Simulation summary

According to RPBE ΔSCF on r2SCAN+rVV10 geometries, a surface Ru atom (bonded to O and 9 Ru, and to C of the adsorbate; 1.1 Å below the adsorbate-free surface's top heavy atom; one of 2 alike) beside intact adsorbed CH2 on Ru(0001) with a quarter monolayer of atomic oxygen adsorbed at hcp hollows in a (2×2) arrangement (surface concentration Γ = 0.99 nm⁻²) has a core-level Ru 3d5/2 binding energy (from the Fermi level, calibrated to one measured line) of 280.12 eV and a core-level Ru 3d5/2 binding-energy shift (relative to the substrate's own line) of 0.13 eV.

At the transition-state theory on ωB97M-V//r2SCAN+rVV10 level, MoO2Cl2 adsorbed on a full inhibitor layer of HCOOH (bound by HCOOH + NH2* → CHO2* + NH3; 4.3 per nm²), less one molecule per cell, on amorphous Si3N4 with 4.3 NH2 and 4.3 NH per nm² (1.16 nm² cell) (remark: not checked against measurements; one patch of a glass that a learned potential made; the slab has a lower form; with estimated vibrations) shows a Arrhenius activation energy of molecular desorption (400 °C) of 1.24 eV, a log10 of the rate constant of molecular desorption in s⁻¹ (250 °C) of 4.9, a log10 of the rate constant of molecular desorption in s⁻¹ (400 °C) of 7.6 and a log10 of the rate constant of molecular desorption in s⁻¹ (550 °C) of 9.3.

According to LAK on r2SCAN geometries, an O atom (bonded to 2 In, 1 Ga and 1 Zn; 3.60 Å from the defect) at interstitial H (charge -1; as a hydroxyl; nearest metals Ga at 2.4 Å, Ga at 2.6 Å, Zn at 2.6 Å, In at 2.7 Å and In at 2.8 Å) in amorphous In-Ga-Zn-O (In:Ga:Zn = 5:1:3) (remark: such values missed their lab check; a learned potential made the glass; it may ionize in a larger cell; metals trap two of the electrons, and in HSE06 such forms are almost never as stable as charge +1; includes a lasting rearrangement of the glass) has a quadrupole coupling C_Q of ¹⁷O of 2.14 MHz.

At the DD-PBE0 on r2SCAN geometries level, an extra Ru atom in amorphous La2Si2O7 (charge 0, mean over cells' lowest sites) (remark: not checked against measurements; a learned potential made the glass) shows a solution energy (against a free Ru atom) of -1.90 eV.

According to r2SCAN, an O atom (bonded to 2 In, 1 Ga and 1 Zn; 2.53 Å from the defect) at an O vacancy (charge 0; the missing O was bonded to 3 In and 1 Ga; nearest metals In at 1.5 Å, In at 1.9 Å, Ga at 2.4 Å, In at 2.8 Å and Zn at 3.2 Å) in amorphous In-Ga-Zn oxide (In:Ga:Zn = 2:1:1) (remark: not checked against measurements; a learned potential made the glass; includes a lasting rearrangement of the glass; with the core hole its sign may differ) has an initial-state O 1s binding-energy shift (relative to its element's mean in the defect-free film) of 0.61 eV and an initial-state O 1s binding-energy shift (relative to the same atom without the defect) of 0.24 eV.

According to HSE06 on r2SCAN geometries, an O atom (bonded to 3 Zn; to 4 Zn without the defect; 3.97 Å from the defect) at an O vacancy holding one H (charge -1; as H on metal; the missing O was bonded to 1 Ga and 3 Zn; nearest metals Zn at 1.5 Å, Zn at 1.6 Å, Zn at 1.8 Å, Zn at 2.0 Å and Zn at 3.3 Å) in gallium zinc oxide (amorphous, 1 Ga per 2 Zn) (remark: such values missed their lab check; a learned potential made the glass; metals trap two of the electrons, and in HSE06 such forms are almost never as stable as charge +1) has a quadrupole coupling C_Q of ¹⁷O of 4.46 MHz.

At the r2SCAN+rVV10//rev-vdW-DF2 level, CCCH<sub>2</sub>CH(O)O(a) → CCCHCH(O)O(a) + H(a) on the W(110) facet (remark: the same calculation in rev-vdW-DF2 missed its lab check) shows an activation barrier from the adsorbed reactant of 0.95 eV.

At the RPBE + Boltzmann transport level, D022 NbPd<sub>3</sub> (No. 139) (remark: the same calculation in r2SCAN missed its lab check) shows a phonon-limited resistivity at 673 K (along a) of 28.3 μΩ cm, a phonon-limited resistivity at 673 K (along c) of 52.7 μΩ cm and a phonon-limited resistivity at 673 K (averaged over directions) of 33.5 μΩ cm.

According to optB86b-vdW on r2SCAN geometries, Na diffusion by exchange with a vacancy in WSi<sub>2</sub> (No. 139) (substitutional on the Si site, paired with V_Si) (remark: not checked against measurements; activation energies built on it missed their lab check) has a migration barrier (within the (001) plane) of 0.90 eV, a upper bound on the migration barrier (in all three dimensions) of 1.72 eV and a top of the highest hop in which the guest moves (above the lowest guest-vacancy pair) of 0.24 eV.

According to r2SCAN with a full core hole, an O atom (neighbours Zn at 1.89 Å (which has 3 O), Zn at 2.05 Å (5 O), Zn at 2.06 Å (4 O), Zn at 2.15 Å (4 O); 2.86 Å from the defect) at an O vacancy (charge 0; the missing O was bonded to 4 Zn; nearest metals Zn at 1.7 Å, Zn at 1.8 Å, Zn at 2.0 Å, Zn at 2.1 Å and Zn at 2.8 Å) in amorphous In-Ga-Zn-O (In:Ga:Zn = 1:1:4) (remark: such values missed their lab check; a learned potential made the glass) has a shift of the onset of the O K-edge absorption (relative to the same atom without the defect) of -0.25 eV and a shift of the centroid of the O K-edge absorption (relative to the same atom without the defect) of -0.12 eV.

According to r2SCAN + T-matrix and Boltzmann transport, O replacing P (OP) in cubic BP (q = +1, no scattering by free electrons or holes) (remark: this method missed its lab check on dopants that give free carriers) has a threshold defect concentration (lowering the lattice thermal conductivity at 300 K by 10%) of 6e+18 cm⁻³ and a threshold defect concentration (lowering the lattice thermal conductivity at 300 K by 50%) of 7.6e+19 cm⁻³.

According to HSE06 on r2SCAN+rVV10 geometries, Ce-doped antipolar orthorhombic Pbca Hf<sub>0.5</sub>Zr<sub>0.5</sub>O<sub>2</sub> with 3.12% of the cation sites occupied by Ce (zero pressure, one Zr<sub>16</sub>Hf<sub>15</sub>CeO<sub>64</sub> SQS) (remark: not checked against measurements) has a highest filled level relative to the polar Pca21 phase's (aligned at the anions) of -0.12 eV and a lowest empty level relative to the polar Pca21 phase's (aligned at the anions) of -0.01 eV.

At the PBEsol on HSE06 geometries level, an O vacancy (charge 0; 2.6 Å into the amorphous SiO2 from the interface; nearest its centre are Si at 1.2 Å, Si at 1.5 Å and O at 2.1 Å) in a stack of SiO2 on Si(001) under 1.5% biaxial tension (remark: atoms' shifts narrowly missed their lab check; one small model of the interface) shows an initial-state Si 2p binding-energy shift caused by the defect (one atom 1.2 Å from the defect's centre) of -0.14 eV, an initial-state Si 2p binding-energy shift caused by the defect (one atom 1.5 Å from the defect's centre) of -0.18 eV, an initial-state O 1s binding-energy shift caused by the defect (one atom 2.1 Å from the defect's centre) of 0.05 eV, an initial-state O 1s binding-energy shift caused by the defect (mean over 2 atoms 2.4 Å from the defect's centre) of 0.07 eV, an initial-state O 1s binding-energy shift caused by the defect (one atom 2.5 Å from the defect's centre) of -0.07 eV and an initial-state O 1s binding-energy shift caused by the defect (mean over 2 atoms 2.6 Å from the defect's centre) of -0.01 eV.

At the r2SCAN+rVV10//rev-vdW-DF2 level, the reaction BC* → B* + C* on Ni/Si-terminated NiSi(111) (remark: the same calculation in rev-vdW-DF2 missed its lab check) shows an activation barrier from the adsorbed reactant of 1.36 eV.

According to r2SCAN, 1.5×10²¹ cm⁻³ Sb-doped Si<sub>3</sub>Ge (P-4m2 host, Ge-site dopant fraction 12.5%) (ordered alloy supercell, periodic charge-neutral doping, pristine r2SCAN lattice constants, SOC not included) (remark: not checked against measurements; the sampled k-points may miss some valleys) has a Fermi level above the conduction band edge of 0.612 eV.

According to ωB97M-V//ωB97X-D3(BJ), gaseous Rh(O)H2 (name: dihydridooxorhodium) (remark: not checked against measurements) has a vertical ionization energy of 9.48 eV, an adiabatic ionization energy (the cation is rearranged) of 8.52 eV, a vertical electron affinity of 1.92 eV, an adiabatic electron affinity of 2.09 eV and an anion vertical detachment energy of 2.19 eV.

At the optB88-vdW//rev-vdW-DF2 level, Mo((CH<sub>3</sub>)<sub>3</sub>CN)* on Mo(110) (remark: the same calculation in rev-vdW-DF2 missed its lab check; a bond is so stretched that an adsorbate may be little more than its pieces; a ligand is bound by another atom than usual) shows a formation energy (against Mo(s), CH4(g), NH3(g) and H2(g)) of 1.74 eV.

At the r2SCAN level, S substituting for Al at the coincidence interface of Al3Sc(111) with Ti-terminated TiN(111) (substituting for Al 1.1 Å from the interface plane, one solute atom per 0.87 nm², matched at 1:4 surface cells, rotated by 0°, TiN strained by -3.4% and -3.4%) (remark: not checked against measurements; an idealized interface, with no sites tried inside the TiN) shows a segregation energy from a substitutional site in bulk Al3Sc (negative if bound) of -0.81 eV.

According to HSE06+rVV10 on r2SCAN+rVV10 geometries, one Cs atom on free-standing monolayer 1H-WS2 with one S vacancy in the upper face (where it lands from above, in a periodic sheet of 80 atoms) has a highest filled level relative to the vacuum (on the atom's side) of -4.32 eV and a lowest empty level relative to the vacuum (on the atom's side) of -3.27 eV.

According to DD-PBE0, O<sub>2</sub> as a molecular interstitial in an amorphous InGaZnO<sub>4</sub> model obtained by cooling at 270 K ps⁻¹ (next to a cavity, relaxed structure at charge 0: triplet-state O<sub>2</sub>, first O not metal-bound, second O bound to In at 2.52 Å, E<sub>F</sub> = E<sub>C</sub>, O<sub>2</sub> gas reference) (remark: a learned potential made the glass; not checked against measurements, and a related check on crystals missed; without dispersion; one site in one model) has a formation energy (charge 0) of 0.91 eV, a formation energy (charge -1) of -0.19 eV and a formation energy (charge -2) of -0.76 eV.

According to PBEsol ΔSCF on r2SCAN+rVV10 geometries, a surface Ru atom (bonded to 6 Al and 4 Ru, and to Zn of the adsorbate; 0.1 Å above the adsorbate-free surface's top heavy atom; one of 2 alike) beside intact adsorbed ZnMe2 on bare RuAl(110) surface (surface concentration Γ = 1.00 nm⁻²) (remark: its lab check passed, but had no case like this; its calibration, in a metal, may not carry over; at best metastable, as a reacted form is lower) has a core-level Ru 3d5/2 binding energy (from the Fermi level, calibrated to one measured line) of 278.81 eV.

According to rev-vdW-DF2//r2SCAN+rVV10, the etch step (*O)3Si(OH) + HF(g) → (*O)2SiF(OH) + *OH (HF breaking the Si-O back bond) on amorphous SiO<sub>2</sub> slab with an areal density of 4.1 OH per nm² (Si site, starting Si-O bonds (Å): 1.60, 1.63, 1.64, 1.64, cell 1.45 nm²) (remark: r2SCAN+rVV10 missed its lab check on barriers; a higher saddle may lie on the way; one patch of a glass that a learned potential made; one site of one small amorphous model; the surface is metastable, as it has a lower form) has an activation barrier (from the adsorbed state) of 1.23 eV, a transition-state energy (relative to the separated reactants) of 0.68 eV and a reverse barrier of 1.76 eV.

According to BEEF-vdW on rescaled rev-vdW-DF2 geometries, the Mg_Al defect 2.2 Å beneath the Al/Ir-terminated (110) surface of IrAl (remark: the same calculation in rev-vdW-DF2 missed its lab check on pure metals) has a substitution energy (Mg taken from solid Mg, Al returned to solid Al) of 1.03 eV and a segregation energy (from the like site 4.4 Å deep, negative if this site is favored) of 0.26 eV.

At the scalar-relativistic r2SCAN level, an isolated pair of neutral I and Ir atoms (lowest electronic state found, spin-unrestricted) shows a net number of unpaired spins (0.9 Å apart) of 0.00, a net number of unpaired spins (1 Å apart) of 0.00, a net number of unpaired spins (1.1 Å apart) of 0.00, a net number of unpaired spins (1.2 Å apart) of 2, a net number of unpaired spins (1.3 Å apart) of 2 and a net number of unpaired spins (1.4 Å apart) of 2.